rev-vdW-DF2 predicts that H adatom on Ru(0001) precovered with 3.9 C2H5 per nm² (surface cell area 1.02 nm²) has a shortest adsorbate-to-substrate H–Ru bond distance of 1.88 Å.